perovskite (BaTiO3)_8 containing 4 Ba-site Na and 4 Ti-site Ta, single special quasi-random cell, stress-free bulk, Cc by r²SCAN+rVV10 (remark: not checked against measurements) => effective coordination number of Na 10.6, largest displacement of Na from its ideal site 0.32 Å, mean bond length of Ti 1.944 Å, shortest bond of Ti 1.783 Å, effective coordination number of Ti 5.2, largest displacement of Ti from its ideal site 0.19 Å